Task: estimate the r²SCAN+D3(BJ) result for C₂H₈N₄O₃ (space group P2₁/c, #14) (remark: doubtful).
Answer: hole mass (harmonic mean over directions) 5.061 m_e

Task: estimate the TASK result for BaSr₂MgAs₂O (space group I4mm, #107).
Answer: hole mass (harmonic mean over directions) 0.541 m_e

Q: What does PBEsol give for Sr4As2ClBr (space group P-1) (at 3 GPa) (remark: doubtful: the gap is so narrow that the bands may be inverted)?
A: The hole mass (harmonic mean over directions) is 0.219 m_e.

Task: estimate the PBEsol+D3 result for Zn₃STe₂ (space group P3m1, #156) (uniaxial strain ∥ [11̄00]: +1%).
Answer: hole mass (harmonic mean over directions) 0.251 m_e

Q: What does r2SCAN give for Sr₂MnO₃ (space group C2/c, #15) ((001) in-plane biaxial strain of -1%) (remark: not the ground state; doubtful)?
A: The hole mass (harmonic mean over directions) is 4.295 m_e.

Task: estimate the r2SCAN result for InAl₃P₂SbAs (space group Cm, #8).
Answer: hole mass (harmonic mean over directions) 0.256 m_e

Q: What does r2SCAN give for γ-TeO₂ (space group P2₁2₁2₁, #19) (uniaxial strain ∥ [001]: -1%)?
A: The hole mass (harmonic mean over directions) is 3.272 m_e, the median energy of the optical transitions is 6.859 eV, the energy relative to the unstrained cell is 0.306 meV/atom and the uniaxial stress, positive in tension is -0.421 GPa.

Task: estimate the HSE06 result for Ba₂BiTaO₆ (space group C2/m, #12) (+3% equibiaxial strain in (010), other strain components zero) (remark: doubtful).
Answer: hole mass (harmonic mean over directions) 0.409 m_e

Q: What does HSE06+D3 give for fcc Ar (space group Fm3̄m, #225) ((111) in-plane biaxial strain of -0.8%) (remark: doubtful)?
A: The hole mass (harmonic mean over directions) is 3.403 m_e.

Q: What does PBEsol give for CsNbO3 (space group R3m) (remark: doubtful)?
A: The hole mass (harmonic mean over directions) is 2.144 m_e.

Q: What does PBEsol give for InGaAl₃Sb₅ (space group Cm, #8) ((001) in-plane biaxial strain of -0.8%)?
A: The hole mass (harmonic mean over directions) is 0.117 m_e, the energy relative to the unstrained cell is 1.022 meV/atom and the mean in-plane stress, positive in tension is -0.666 GPa.

Task: estimate the WC result for ordered Mg₀.₅Zn₀.₅Se (space group P3m1, #156).
Answer: hole mass (harmonic mean over directions) 0.339 m_e

Q: What does r²SCAN+D4 give for C5H3I2N (space group Fmm2)?
A: The hole mass (harmonic mean over directions) is 1.145 m_e.

Task: estimate the LDA result for MgGa₂SnO₆ (space group P3̄m1, #164) (remark: doubtful: it relaxed to a cell whose proportions differ from the given one's by over 8%).
Answer: hole mass (harmonic mean over directions) 0.783 m_e

Q: What does PBEsol give for BaTi₂O₅ (space group Pnma, #62)?
A: The hole mass (harmonic mean over directions) is 6.927 m_e.

Q: What does r²SCAN+rVV10 give for Sr₄ZnCdPb₄O₂S₁₂ (space group P4̄, #81) (remark: doubtful)?
A: The hole mass (harmonic mean over directions) is 0.452 m_e.

Q: What does r²SCAN+D3(BJ) give for S (space group P2₁/c, #14) (at 4 GPa)?
A: The hole mass (harmonic mean over directions) is 1.064 m_e.

Task: estimate the OFR2 result for C₆H₂Br₂N₂O (space group P2₁2₁2₁, #19) (at 2 GPa) (remark: doubtful).
Answer: hole mass (harmonic mean over directions) 5.735 m_e

Q: What does r2SCAN give for GeSc₂Te₄ (space group I4̄m2, #119) (remark: doubtful)?
A: The hole mass (harmonic mean over directions) is 0.414 m_e.

Q: What does PBEsol give for Al7NP3As3 (space group R3m) (on the lattice of Ga7NP3As3) (remark: doubtful: the gap is so narrow that the bands may be inverted)?
A: The hole mass (harmonic mean over directions) is 0.310 m_e.

Task: estimate the TASK result for SbGaO₃ (space group P4mm, #99).
Answer: hole mass (harmonic mean over directions) 0.590 m_e

Q: What does optB88-vdW give for C₅H₁₃Cl₃N₂Mg (space group P2₁, #4) (remark: doubtful)?
A: The hole mass (harmonic mean over directions) is 6.914 m_e.

Task: estimate the PBEsol result for Li₂HCl (space group R3̄m, #166) ((0001) in-plane biaxial strain of +2%).
Answer: hole mass (harmonic mean over directions) 0.753 m_e, energy relative to the unstrained cell 1.935 meV/atom and mean in-plane stress, positive in tension 1.647 GPa

Task: estimate the rVV10 result for C2N2Se3 (space group Pnma) (at 2 GPa) (remark: doubtful).
Answer: hole mass (harmonic mean over directions) 1.057 m_e

Q: What does LAK give for orthorhombic Bi₂Se₃?
A: The hole mass (harmonic mean over directions) is 0.899 m_e.
When Bi2Se3 (R-3m) is measured, the hole mass is 0.25 m_e (density-of-states, from transport).

Q: What does mBEEF give for C8H26Al2N4 (space group P-1)?
A: The hole mass (harmonic mean over directions) is 3.202 m_e.

Q: What does HLE17 give for Sr₂FeAsO₆ (space group I4/m, #87) (magnetic ordering: ferromagnetic) (remark: doubtful)?
A: The hole mass (harmonic mean over directions) is 1.379 m_e.

Task: estimate the r2SCAN result for Pb₂ZnS₂Se (space group Cmc2₁, #36).
Answer: hole mass (harmonic mean over directions) 0.758 m_e

Task: estimate the r²SCAN+D3(BJ) result for C₂₆H₁₀F₄S₄ (space group P2₁/c, #14).
Answer: hole mass (harmonic mean over directions) 4.868 m_e

Q: What does v2-sregTM give for CdS (space group I4̄m2, #119) (lattice parameters set to MnS values)?
A: The hole mass (harmonic mean over directions) is 0.366 m_e.
In the lab, unstrained CdS (P63mc) shows a hole mass of 0.8 m_e (density-of-states).

Q: What does HLE16 give for K₂CdSnI₆ (space group R3, #146)?
A: The hole mass (harmonic mean over directions) is 1.259 m_e.

Q: What does PBEsol give for SrTlAlSe₄ (space group P4/nbm, #125) (remark: doubtful: the gap is so narrow that the bands may be inverted)?
A: The hole mass (harmonic mean over directions) is 0.982 m_e.